Crystal  Space group  System  Theory  Remark  Electron affinity (EA) [eV]  lab value
Cs₂TiCl₃Br₃ (112̄0) surface  #160  film thickness 3.7 Å  HSE06  -  4.00  -
Ta₂O₅ (tantalum pentoxide)  #65  (010)-oriented surface, film thickness 19.5 Å  WC  -  4.96  Ta2O5 (phase not stated): electron affinity = 3.3 eV
W₄S₃O₅  #8  atomically thin sheet, 2-layer stack  HSEsol  doubtful  3.78  -
Tl₆TeO₆ (0001) surface  #148  film thickness 11.2 Å  r²SCAN  -  2.56  -
ScPdSb  -  (110) thin film, thickness: approx. 9 Å, indexing: ordered cell  PBEsol  -  3.81  -
β-Si3N4  P63/m  (0001) surface, 7.3 Å film  PBE+D3  -  3.87  Si3N4 (amorphous): electron affinity = 2 eV
magnesium metagermanate ilmenite (0001) surface  -  film thickness 4.6 Å  HSEsol  -  1.44  -
roquesite (copper indium sulfide)  -  (110)-oriented surface, film thickness 7.8 Å  PBEsol  -  4.40  CuInS2 (chalcopyrite, I-42d): electron affinity = 4.04 eV